We ran rev-vdW-DF2 on the reaction MoCp2* + H* → Mo(Cp)* + CpH* on Mo(111) (remark: this method puts whole depositions too far uphill) and found that its reaction energy for separately adsorbed reactants and products is 0.02 eV.
We ran rev-vdW-DF2 on the reaction Al(CH3CH(CH2)CH3)3* + Ni(tmeda)Cl2* → Al(CH3CH(CH2)CH3)3Cl* + Ni(tmeda)Cl* on Al/Ni-terminated NiAl(110) (tmeda: tetramethylethylenediamine) (remark: this method puts whole depositions too far uphill) and found that its reaction energy for separately adsorbed reactants and products is -0.91 eV.
We ran rev-vdW-DF2//r2SCAN+rVV10 on the reaction [C4H7O2]* + MoO2Cl2 → Cl* + [C4H7O2]MoO2Cl at a full inhibitor layer of butanoic acid (bound by nPrCOOH + NH2* → C4H7O2* + NH3; 4.3 per nm²), less one molecule per cell, on a-Si3N4 with 4.3 NH2/nm² and 4.3 NH/nm² (1.16 nm² cell) (remark: not checked against measurements; its edge-sharing tetrahedra may be unusually reactive; one patch of a glass that a learned potential made; the slab has a lower form) and found that its ΔE_r for forming the adsorbed products from the non-interacting reactants is -0.06 eV and its energy of the separated products relative to the separated reactants is 0.58 eV.
When the reaction IrCp(CO)* → Ir(CO)* + (Cp)* on Ir(211) is calculated with r2SCAN+rVV10//rev-vdW-DF2 (remark: this method puts whole depositions too far uphill), the reaction energy for separately adsorbed reactants and products is -0.41 eV.
When the reaction MoOCl4 → MoCl2* + O* + Cl* + Cl* (in which further bonds part too) on clean (110) surface of tungsten (1.13 nm² cell) is calculated with r2SCAN+rVV10 (remark: not checked against measurements), the reaction energy with the products still adsorbed and the surface annealed, referenced to the separated reactants is -8.72 eV.
When the reaction CCCO* → C2* + CO* on Rh(211) is calculated with RPBE//rev-vdW-DF2 (remark: not checked against measurements), the reaction energy for separately adsorbed reactants and products is -0.67 eV.
We ran RPBE//rev-vdW-DF2 on the reaction AlCpCl* → Al(Cp)* + Cl* on Al/Ir-terminated IrAl(110) (remark: this method puts whole depositions too far uphill) and found that its reaction energy for separately adsorbed reactants and products is 0.31 eV.
When the reaction MoCl5 → MoCl4* + Cl* at a full inhibitor layer of (dimethylamino)trimethylsilane (bound by SiMe3(NMe2) + H* → SiC3H9* + C2H7N; 3.4 per nm²) on amorphous TiO2 surface bearing 4.1 OH groups per nm² (1.46 nm² cell) is calculated with rev-vdW-DF2//r2SCAN+rVV10 (remark: not checked against measurements; one patch of a glass that a learned potential made), the ΔE_r for forming the adsorbed products from the non-interacting reactants is -0.35 eV.
When the reaction SiCH2CHCH2* → CH2CHCH2* + Si* on Ni/Si-terminated NiSi(111) is calculated with r2SCAN+rVV10//rev-vdW-DF2 (remark: not checked against measurements; a pose that displaces a surface atom is lower), the reaction energy for separately adsorbed reactants and products is -0.93 eV.
We ran rev-vdW-DF2//r2SCAN+rVV10 on the reaction C2H2N3* + H* → triazole at a full inhibitor layer of 1,2,4-triazole (bound by triazole + OH* → C2H2N3* + H2O; 3.4 per nm²) on amorphous SiO2 with 4.1 OH per nm² (1.45 nm² cell) (remark: r2SCAN+rVV10 missed its lab check on layers' densities and losses; one patch of a glass that a learned potential made; the slab has a lower form) and found that its energy of reaction to the separated products is 1.86 eV.
We ran RPBE//r2SCAN+rVV10 on the etch step (*Si)GeCl3 → *SiCl + GeCl2(g) (GeCl2 leaving) on H-terminated Si(111) (one H per surface Si atom) (1.15 nm² cell) (remark: not checked against measurements) and found that its reaction energy (to the adsorbed products, before desorption) is -0.03 eV.
When CH3C(O)NCH(ads) → CH3C(O)NC(ads) + H(ads) on the Ru(0001) surface is calculated with rev-vdW-DF2 (remark: not checked against measurements), the reaction energy for separately adsorbed reactants and products is -0.27 eV.
When the etch step *AlF3 + HCl(g) → *AlF3-Cl + H (on 1 O) (HCl splitting its H-Cl bond) on fluorinated α-Al2O3(0001), with 15.3 bridging F per nm² (1.37 nm² cell) is calculated with ωB97M-V//r2SCAN+rVV10 (remark: not checked against measurements; a surface atom is also pulled from its site; the reacting atom has left the lattice), the ΔE from the separated reactants to the product is 0.52 eV.
When the reaction O-[C3H9Si]* + HfCpCl3 → O-Hf(C5H5)Cl2* + [C3H9Si]Cl (HfCpCl3 = trichloro(cyclopentadienyl)hafnium) at a full inhibitor layer of (dimethylamino)trimethylsilane (bound by SiMe3(NMe2) + H* → SiC3H9* + C2H7N; 2.5 per nm²) on amorphous HfO2 with 6.7 OH per nm² (1.19 nm² cell) is calculated with rev-vdW-DF2//r2SCAN+rVV10 (remark: not checked against measurements; one patch of a glass that a learned potential made), the energy of the separated products relative to the separated reactants is 0.39 eV.
When the decomposition of adsorbed Al(CH3CH(CH2)CH3)3F to adsorbed Al(CH3CH(CH2)CH3)2F and adsorbed CH3CH(CH2)CH3 on Al3Ti(110) with Al termination is calculated with rev-vdW-DF2 (remark: this method puts whole depositions too far uphill), the reaction energy for separately adsorbed reactants and products is -0.20 eV.
When AlCl* + H* → Al* + HCl* on the Ni(111) surface is calculated with r2SCAN+rVV10//rev-vdW-DF2 (remark: this method puts whole depositions too far uphill), the reaction energy for separately adsorbed reactants and products is 2.43 eV.
We ran RPBE//rev-vdW-DF2 on the reaction CH3O* → HCHO* + H* on Si-terminated ZrSi2(021) (axes c < a < b) (remark: not checked against measurements) and found that its reaction energy for separately adsorbed reactants and products is 0.45 eV.
When the reaction Mo((CH3)3CNH)((CH3)3CN)(NH2)* → Mo((CH3)3CN)2(NH2)* + H* on Mo/N-terminated β-Mo2N(001) is calculated with r2SCAN+rVV10//rev-vdW-DF2 (remark: this method puts whole depositions too far uphill; the program warned about an electronic state), the reaction energy for separately adsorbed reactants and products is -0.23 eV.
When CHC(a) → C2(a) + H(a) on the Si-terminated (112) face of the tetragonal polymorph of WSi2 is calculated with RPBE//rev-vdW-DF2 (remark: not checked against measurements), the reaction energy for separately adsorbed reactants and products is 1.01 eV.
When the reaction [C5H7O2]* + WCl5 → Cl* + [C5H7O2]WCl4* at a full inhibitor layer of acetylacetone (enol) (bound by Hacac → C5H7O2* + ½ H2; 3.4 per nm²) on bare TiN(100) (1.78 nm² cell) is calculated with optB88-vdW//r2SCAN+rVV10 (remark: not checked against measurements; other bonds change too), the ΔE_r for forming the adsorbed products from the non-interacting reactants is -1.19 eV.
When the reaction Si-CH3 + H2 → Si-H + CH4 of one molecule with one Si-CH3 bond in amorphous organosilicate dielectric (SiCOH) containing one -CH3 group per silicon atom (simulated as Si22C22O33H66) (at one 1.85 Å bond picked as typical, with the attacked Si bonded to 3 O and 1 C, and the leaving C to 3 H and 1 Si at angles of 110°, 111° and 112° to the bond) is calculated with PBE0-D3(BJ) on r2SCAN+rVV10 geometries (remark: the same calculation in r2SCAN+rVV10 missed its lab check on reaction energies; the glass is a bond-switching model), the final-state energy relative to the free reactant molecule and pristine glass (by-product in the gas phase, negative if exoergic) is -0.08 eV.
We ran rev-vdW-DF2 on the reaction CH2CHCCH(a) → CH2CHCC(a) + H(a) on PtSi(011), Si termination, b < a < c axis convention (remark: not checked against measurements; the surface itself rearranges) and found that its reaction energy for separately adsorbed reactants and products is 0.69 eV.
When dissociation of adsorbed SiH2 into SiH* and H* on Si-terminated TaSi2(10-12) is calculated with r2SCAN+rVV10//rev-vdW-DF2 (remark: not checked against measurements), the reaction energy for separately adsorbed reactants and products is -0.29 eV.
When the reaction CuI* + Si(CH3)3* → Cu* + SiI(CH3)3* on Cu(111) is calculated with RPBE//rev-vdW-DF2 (remark: this method puts whole depositions too far uphill), the reaction energy for separately adsorbed reactants and products is 0.27 eV.
We ran rev-vdW-DF2 on r2SCAN+rVV10 geometries on the reaction Si-CH3 + H2 → Si-H + CH4 of one molecule with one Si-CH3 bond in hydrogenated amorphous silicon carbide (SiC:H) with 42% H (modelled as Si40C44H60) (mean over 3 typical bonds) (remark: the same calculation in r2SCAN+rVV10 missed its lab check on reaction energies; the glass is a bond-switching model) and found that its final-state energy relative to the free reactant molecule and pristine glass (by-product in the gas phase, negative if exoergic) is -0.18 eV.
We ran optB88-vdW//rev-vdW-DF2 on dissociation of adsorbed SiH2OCH3 into SiHOCH3* and H* on Si-terminated NbSi2(10-12) (remark: not checked against measurements; the surface itself rearranges) and found that its reaction energy for separately adsorbed reactants and products is -0.17 eV.
We ran optB88-vdW//rev-vdW-DF2 on the reaction NHNH* → 2 NH* on N-terminated ε-TaN(10-11) (remark: not checked against measurements) and found that its reaction energy for separately adsorbed reactants and products is -2.08 eV.
We ran r2SCAN+rVV10//rev-vdW-DF2 on dissociation of adsorbed N(CH3)2 into CH3NCH2* and H* on Al-terminated Al3Ta(110) (remark: not checked against measurements) and found that its reaction energy for separately adsorbed reactants and products is 1.06 eV.
When the reaction OH* + BuSH → SBu* + H2O (BuSH = butanethiol) on Si0.5Ge0.5(100), with OH on each dimer's Si and H on its Ge, on alternate sides of the row (1.22 nm² cell) is calculated with r2SCAN+rVV10 (remark: not checked against measurements; one random arrangement of the alloy), the ΔE_r for forming the adsorbed products from the non-interacting reactants is -0.52 eV, the energy of the separated products relative to the separated reactants is -0.02 eV, the reaction energy including product desorption, relative to the separated reactants, with the surface annealed is -0.15 eV and the energy of desorption of the volatile product is 0.49 eV.
When the elementary step SiF2CH3* → CH3* + SiF2* on the Ru/Si-terminated (110) surface of RuSi in the CsCl structure type is calculated with optB88-vdW//rev-vdW-DF2 (remark: not checked against measurements), the reaction energy for separately adsorbed reactants and products is 0.62 eV.
We ran HSE06-D3(BJ)//r2SCAN+rVV10 on the reaction Si-H* + SiMe3(NMe2) → Si-NMe2* + SiHMe3 (SiMe3(NMe2) = (dimethylamino)trimethylsilane) on H-passivated 4H-SiC(0001) with one H atom per top-layer Si (0.98 nm² cell) (remark: not checked against measurements; on the hexagonally stacked one of this polytype's two terraces) and found that its ΔE_r for forming the adsorbed products from the non-interacting reactants is -0.19 eV, its energy of the separated products relative to the separated reactants is 0.24 eV and its energy of desorption of the volatile product is 0.43 eV.
When the reaction Al(N(CH3)2)I2* → Al(N(CH3)2)I* + I* on Al-terminated θ-CuAl2(001) is calculated with RPBE//rev-vdW-DF2 (remark: this method puts whole depositions too far uphill), the reaction energy for separately adsorbed reactants and products is -0.27 eV.